Calculated properties

crystal  case  method  remark  nuclear quadrupole coupling constant C_Q of ¹⁷O [MHz]  quadrupole asymmetry parameter η
amorphous InGaZnO4 (cooled at 3 K/ps)  O atom (bonded to 2 In, 1 Ga and 1 Zn; 3.19 Å from the defect) at interstitial H (charge -1; as a hydroxyl; nearest metals In at 2.3 Å, Ga at 2.5 Å, In at 2.5 Å, Ga at 2.8 Å and Zn at 3.0 Å)  r2SCAN  such values missed their lab check; a learned potential made the glass; metals trap two of the electrons, and in HSE06 such forms are almost never as stable as charge +1  -2.02  0.82